With rev-vdW-DF2//r2SCAN+rVV10, we obtain for the reaction Hf(NMe2)4 → Hf(NMe2)3* + NMe2* (Hf(NMe2)4 = tetrakis(dimethylamido)hafnium) at a full inhibitor layer of pivalic acid (bound by tBuCOOH → C5H9O2* + ½ H2; 3.4 per nm²) on bare Cu(111) (1.48 nm² cell) (remark: not checked against measurements; the inhibitors move aside, over an unknown barrier) a reaction energy before product desorption, relative to the separated reactants of 1.94 eV.
Calculations on the reactant complex of the gas-phase oxidative addition Ru(tmm)(CO)2 + NH3 → RuH(NH2)(tmm)(CO)2 (singlet; tmm: trimethylenemethane) with PBE0-D3(BJ)//ωB97X-D3(BJ) (remark: not checked against measurements) yield an enthalpy at 298 K with respect to the infinitely separated reactants of -119.6 kJ mol⁻¹.
With PBE0-D3(BJ), we obtain for gaseous SnEt4 a total dipole moment of 0.03 D, a highest occupied molecular orbital (HOMO) energy of -7.01 eV, a theoretical HOMO-LUMO energy gap of 6.74 eV, a zero-point correction of 681.1 kJ mol⁻¹, a standard entropy S° at 298 K of 516 J/(mol K) and a harmonic IR peak position of the most intense band of 3029 cm^-1.
With r2SCAN+rVV10, we obtain for a surface Ru atom (bonded to 9 Ru, and to N and Mo of the adsorbate; 0.2 Å above the adsorbate-free surface's top heavy atom; one of 3 alike) beside intact adsorbed Mo(NMe2)4 on adsorbate-free Ru (0001) facet (θ = 0.99 nm⁻²) a lower end of the Ru–Ru bond-length range of 2.65 Å, a Ru-Ru bond length (max) of 2.86 Å, a Ru–N bond length to the adsorbate of 2.13 Å and a Ru–Mo bond length to the adsorbate of 2.58 Å.
With r2SCAN+rVV10, we obtain for isolated Li atom on substrate-free 1T-PtS$_{2}$ single layer with a cross-layer S vacancy pair on nearest-neighbour top and bottom sites (adsorption geometry, 46-atom sheet under periodic boundary conditions) a HOMO energy referenced to vacuum at the atom-bearing face of -5.19 eV and an E$_{LUMO}$ − E$_{vac}$ (atom side) of -4.62 eV.
With DFT-r2SCAN, we obtain for a freestanding 1.14 nm thick membrane with (100) surface orientation, made of Rh [Fm$\bar{3}$m] (slab of 6 atomic layers, ordered H adlayer (6.9 atoms/nm²) on the top surface) an adsorbate height h_H measured from the film's topmost atom of 1.13 Å and a shortest H–Rh adsorbate–substrate distance of 1.75 Å.
With optB88-vdW//rev-vdW-DF2, we obtain for Cu(P(CH3)3)(acac) adsorbed on Al-terminated θ-CuAl2(001) (acac: acetylacetonate) (remark: the same calculation in rev-vdW-DF2 missed its lab check; a bond is so stretched that an adsorbate may be little more than its pieces) an E$_{ads}$ (negative if bound) of -3.98 eV and a formation energy referenced to solid Cu and gas-phase CH$_{4}$, H$_{2}$O, PH$_{3}$ and H$_{2}$ of 2.84 eV.
With r2SCAN ΔSCF on HSE06 geometries, we obtain for an O atom (bonded to 2 Si at 1.62 to 1.64 Å with an angle of 127°; 2.3 Å from the defect's centre; 2.3 Å into the amorphous SiO2 from the interface) at an O vacancy (charge 0; 0.6 Å into the amorphous SiO2 from the interface) in a stack of SiO2 on Si(110) (remark: atoms' shifts narrowly missed their lab check; one small model of the interface) an O 1s core-level shift (CLS) referenced to the same atom in the defect-free cell of -0.19 eV.
With transition-state theory on r2SCAN+rVV10, we obtain for the reaction O-H* + Hf(MeCp)2Me(OMe) → O-Hf(MeCp)2(OMe)* + CH4 (Hf(MeCp)2Me(OMe) = methoxo(methyl)bis(methylcyclopentadienyl)hafnium) at a full inhibitor layer of acetic acid (bound by AcOH + OH* → C2H3O2* + H2O; 3.4 per nm²), less one molecule per cell, on amorphous SiO$_{2}$ film surface with an areal OH density of 4.1/nm² (lateral cell area 1.45 nm², under 10 Pa of gas) (remark: not checked against measurements; one patch of a glass that a learned potential made; the slab has a lower form; with estimated vibrations) an Arrhenius activation energy for reaction from the adsorbed state (250 °C) of 1.03 eV, a log10(A / s⁻¹) for the reaction from the adsorbed state at 250 °C of 13.0, a log10 of the surface reaction rate constant relative to the adsorbed state, k in s⁻¹, T = 250 °C of 3.0, a lg(k$_{rev}$/s⁻¹), T = 250 °C of -7.2 and a log10 of the reactive uptake coefficient at 250 °C of -6.5.
With HSE06 (partly with r2SCAN force constants) + T-matrix and Boltzmann transport, we obtain for Ga$_{\mathrm{Si}}$ in Si-I (charge state -1, free-carrier scattering neglected, defect concentration 1 × 10²⁰ cm⁻³) (remark: the same calculation in r2SCAN missed its lab check on dopants that give free carriers) an average mass-only phonon-defect scattering rate at 1 THz of 0.062 ns⁻¹, an average mass-only phonon-defect scattering rate at 1.5 THz of 0.37 ns⁻¹, an average mass-only phonon-defect scattering rate at 2 THz of 1.5 ns⁻¹, an average mass-only phonon-defect scattering rate at 3 THz of 28 ns⁻¹, an average mass-only phonon-defect scattering rate at 4 THz of 75 ns⁻¹ and an average mass-only phonon-defect scattering rate at 6 THz of 36 ns⁻¹.
With DFT-PBEsol, we obtain for Cu substituting for Al at the coincidence interface of RuAl(110) with Ti-terminated TiN(111) (one solute atom per 1.64 nm², matched at 13:21 surface cells, rotated by 11.3°, TiN strained by 1.7% and -1.2%) (remark: the same calculation in r2SCAN missed its lab check; an idealized interface, with no sites tried inside the TiN; the conductor would break within itself first) a ΔW$_{sep}$ per solute atom (Rice-Wang), solute on the RuAl fracture surface, negative for embrittlement of 0.27 eV.
With DFT-r2SCAN, we obtain for an O atom (bonded to 3 Ga and 1 Zn; 2.75 Å from the defect) at an O vacancy (charge 0; the missing O was bonded to 2 Ga and 2 Zn; nearest metals Ga at 1.5 Å, Ga at 1.7 Å, Zn at 2.5 Å, Zn at 2.6 Å and Ga at 3.3 Å) in amorphous Ga-Zn mixed oxide with a molar Ga-to-Zn ratio of 5:1 (remark: such values missed their lab check; a learned potential made the glass; the sign means little, as η is near 1) a ¹⁷O quadrupolar coupling constant C_Q of -2.42 MHz and a quadrupolar asymmetry parameter η$_{Q}$ of 0.99.
With DFT-r2SCAN, we obtain for F on O's site in amorphous In-Ga-Zn oxide (In:Ga:Zn = 1:3:6) (at an O site originally bonded to Ga at 1.87 Å, Ga at 1.95 Å, Zn at 1.99 Å, Zn at 2.33 Å) (remark: a learned potential made the glass; not checked against measurements; one site in one model) a ΔE$_{rxn}$ of O vacancy filling (½F$_{2}$ reference, charge 0 → +1, E$_{F}$ = E$_{C}$, negative when favored) of -4.70 eV and a ΔE$_{rxn}$ of O vacancy filling (½F$_{2}$ reference, charge +2 → +1, E$_{F}$ = E$_{C}$, negative when favored) of -4.20 eV.
Calculations on the gas-phase reaction [La(OtBu)3]2 → 2 La(OtBu)3 with ωB97M(2)//PBE0-D3(BJ) (remark: not checked against measurements) yield a dissociation enthalpy ΔH at 298 K of 247.3 kJ mol⁻¹.
Calculations on the loss of H⁻ from the loosely bound SO(OH)$_{2}$⁻ complex to give SO$_{2}$(OH) in the gas phase (parent molecule: sulfurous acid) with ωB97M-V//ωB97X-D3(BJ) (remark: not checked against measurements) yield a 0 K dissociation energy of 4.92 eV.
With transition-state theory on ωB97M-V//r2SCAN+rVV10, we obtain for the reaction N-H* + Ru(C6H6)(chd) → N-Ru(chd)(C6H6·H)* (Ru(C6H6)(chd) = (benzene)(1,3-cyclohexadiene)ruthenium) on AlN(0001) with 0.75 ML NH$_{2}$ + 0.25 ML NH$_{3}$ on the surface Al atoms (lateral cell area 1.00 nm², under 10 Pa of gas) (remark: r2SCAN+rVV10 missed its lab check on sticking probabilities; a higher saddle may lie on the way; a lower path may exist; the polar slab has an unscreened field; with estimated vibrations) a log10 of the surface reaction rate constant relative to the adsorbed state, k in s⁻¹, T = 250 °C of -24.4.
Calculations on ScNiB$_{4}$ [Pbam] (r²SCAN meta-GGA geometry, axes labelled b, a, c from longest to shortest) with PBEsol + Boltzmann transport with a constant mean free path (remark: not checked against measurements) yield a transverse orbital magnetoresistance Δρ/ρ at Bλ = 100 T nm (averaged over three axes) of 2.5 %, a transverse orbital magnetoresistance Δρ/ρ at Bλ = 1000 T nm (averaged over three axes) of 63 %, an orbital Δρ$_{∥}$/ρ$_{0}$ averaged over three axes at Bℓ = 100 T·nm of 1.4 % and an orbital Δρ$_{∥}$/ρ$_{0}$ averaged over three axes at Bℓ = 1000 T·nm of 24 %.
With transition-state theory on HSE06-D3(BJ)//r2SCAN+rVV10, we obtain for the reaction O-H* + Ru(tmm)(CO)3 → O-Ru(CO)3(tmm·H)* (Ru(tmm)(CO)3 = tricarbonyl(trimethylenemethane)ruthenium) at a full inhibitor layer of acetylacetone (enol) (bound by Hacac + OH* → C5H7O2* + H2O; 3.3 per nm²) on amorphous HfO$_{2}$ film surface with an areal OH density of 6.7/nm² (lateral cell area 1.19 nm², under 10 Pa of gas) (remark: not checked against measurements; a higher saddle may lie on the way; a surface atom is drawn up, over an unknown barrier; an unconfirmed saddle; one patch of a glass that a learned potential made; with estimated vibrations) a log10 of the surface reaction rate constant relative to the adsorbed state, k in s⁻¹, T = 250 °C of -18.0.
With optB86b-vdW on r2SCAN geometries, we obtain for Zn diffusing by the vacancy mechanism in ZrN [Fm$\bar{3}$m] (on the N sublattice, in a pair with one N vacancy) (remark: not checked against measurements; activation energies built on it missed their lab check) an E$_{m}$ (3D) of 3.09 eV and a highest transition-state energy among the impurity hops, referenced to the ground-state impurity–vacancy complex of 3.02 eV.
Calculations on Al(CH3CH(CH2)CH3)(MeCp) adsorbed on Al/Sc-terminated Al3Sc(111) with optB88-vdW//rev-vdW-DF2 (remark: the same calculation in rev-vdW-DF2 missed its lab check; some starts fell apart, so it may be short-lived) yield an E$_{form}$ (ref. Al(s), CH$_{4}$(g), H$_{2}$(g)) of 7.32 eV.
Calculations on an O atom (bonded to 3 In; 3.11 Å from the defect) at an O vacancy holding one H (charge +1; as H on metal; the missing O was bonded to 3 In; nearest metals In at 2.1 Å, In at 2.3 Å, In at 2.5 Å, In at 3.1 Å and In at 3.2 Å) in amorphous In-Zn mixed oxide with a molar In-to-Zn ratio of 5:1 with LAK on r2SCAN geometries (remark: such values missed their lab check; a learned potential made the glass) yield a ¹⁷O quadrupolar coupling constant C_Q of 7.70 MHz.
With optB88-vdW//rev-vdW-DF2, we obtain for splitting of chemisorbed SiBr$_{3}$N(CH$_{3}$)$_{2}$ into adsorbed SiBr$_{2}$N(CH$_{3}$)$_{2}$ and a bromine adatom on Si-terminated MoSi$_{2}$(112) with the tetragonal structure (remark: the same calculation in rev-vdW-DF2 missed its lab check) an activation barrier relative to the adsorbed reactant of 0.62 eV and an E$_{TS}$ − E(gas-phase reactant) of -0.49 eV.
With r2SCAN-D4/SMD//B3LYP-D4, we obtain for H$_{2}$O$_{2}$-mediated Ga–O bond scission in the Ga$_{2}$O$_{3}$ model cluster GaF$_{2}$(H$_{2}$O)-OGa(OH)$_{2}$(H$_{2}$O) in water without cleavage of the etchant's O–O bond (plus 3 explicit H2O, etchant conc. 1 M, route beginning with attachment of the incoming group to the metal) (remark: this method missed its lab check; the change with temperature is unreliable; the metal has fewer neighbors than in many solids, so may react far more easily than its film; the metal may hold too few waters; ωB97M-V's barriers on metals are below measured ones; forms with a further bridge, which can be much lower, were left out) a log10(k$_{Eyring}$/s⁻¹) per bond at 80 °C with 1 mol/L etchant of 6.4.
Calculations on adsorbed SiH$_{2}$I on Si-terminated C54-TiSi$_{2}$(111) with optB88-vdW//rev-vdW-DF2 (remark: the same calculation in rev-vdW-DF2 missed its lab check) yield a formation energy relative to SiH$_{4}$(g), HI(g) and H$_{2}$(g) of -1.46 eV.
With HSE06 + one-dimensional multiphonon theory, we obtain for Ir$_{\mathrm{i}}$ in beta-Si$_{3}$N$_{4}$ [P6$_{3}$/m] (μ$_{tot}$(q = 0) = 1 μB, μ$_{tot}$(q = -1) = 0 μB) (remark: the carrier changes its orbital on the way; from an extrapolated curve; other routes probably dominate; such values missed their lab check badly, and real capture can be far faster) a direct MPE hole capture cross section at 300 K (initial charge -1) of 4.7e-20 cm², a direct MPE hole capture cross section at 150 K (initial charge -1) of 1.2e-20 cm², a direct MPE hole capture cross section at 450 K (initial charge -1) of 2e-19 cm², a hole capture coefficient C$_{p}$ at 300 K by direct multiphonon capture, initial charge state -1 of 5.4e-13 cm³/s and a local Arrhenius activation energy of the cross-section for capturing a hole at charge -1, near 300 K of 0.08 eV.
With ωB97M-V//ωB97X-D3(BJ), we obtain for the gas-phase dissociative electron attachment e⁻ + Ru(EtCp)Me(CO)2 → Ru(EtCp)Me(CO)⁻ + CO (remark: not checked against measurements) a minimum energy thermochemically required for the reaction at 0 K of 0.66 eV.
Calculations on TaF4 adsorbed on Si-terminated TaSi2(10-12) with RPBE//rev-vdW-DF2 (remark: the same calculation in rev-vdW-DF2 missed its lab check) yield an E$_{ads}$ (negative if bound) of -1.49 eV and an E$_{form}$ (ref. Ta(s), HF(g), H$_{2}$(g)) of -4.52 eV.
With rev-vdW-DF2, we obtain for an ordered monolayer of the phosphonic acid C6H6F9O3P (R-PO(OH)2 → RPO3H* + H*, R = 1H,1H,2H,2H-perfluorohexyl, H* on a surface anion) on uncoated Cu$_{2}$O(111) substrate (Γ = 1.61 molecules nm⁻², 1/cell) (remark: this kind of calculation missed its lab check; such tilts were far too large; a non-stoichiometric surface may be more stable; protons moved, so the layer isn't quite the equation's product; includes a rearrangement of the surface) a polar angle of the tail axis measured from the substrate normal of 91 °.
Calculations on the aqueous cleavage of the B-O bond of B(OH)2-OSi(OH)3 (a cluster model of borosilicate glass) by water (helped by NH4⁺) (extra explicit waters: 3, etchant: 1 M, mechanism: associative) with PBE0-D3(BJ)/SMD//B3LYP-D4 (remark: this method missed its lab check) yield a largest free energy barrier at 25 °C measured from the reactants or any preceding minimum of 56.8 kJ mol⁻¹ and a log10(k$_{Eyring}$/s⁻¹) per bond at 25 °C with 1 mol/L etchant of 2.8.
Calculations on H$_{\mathrm{i}}$ in monoclinic As$_{2}$Se$_{3}$ [P2$_{1}$/c] with r2SCAN+rVV10 with HSE06 band edges (remark: a lower state may be missing) yield a (-/+) charge transition level above the VBM of 1.07 eV and a (-/+) charge transition level below the CBM of 0.93 eV.
With PBEsol ΔSCF on r2SCAN+rVV10 geometries, we obtain for a C atom (bonded to H, O and 2 C) of intact adsorbed iPrOH on ($\bar{1}$11)-oriented monoclinic ZrO$_{2}$ after surface hydroxylation (4.5 × 10¹⁴ OH/cm² in bridging sites) (θ = 0.75 nm⁻²) (remark: not checked against measurements; a bond of the surface opens) a core-level C 1s binding-energy shift (relative to C bonded to H, O and 2 C in gaseous iPrOH) of -0.95 eV.
Calculations on one H2O molecule in hydrogenated amorphous silicon carbide (SiC:H) with 42% H (modelled as Si40C44H60) (at one cell's lowest site, centred 2.45 Å from the nearest atom of the undisturbed glass, closest contact H to H 1.74 Å) with PBE0-D3(BJ) on r2SCAN+rVV10 geometries (remark: not checked against measurements; the glass is a bond-switching model) yield a solution energy (relative to the free gas, negative if bound) of -0.38 eV.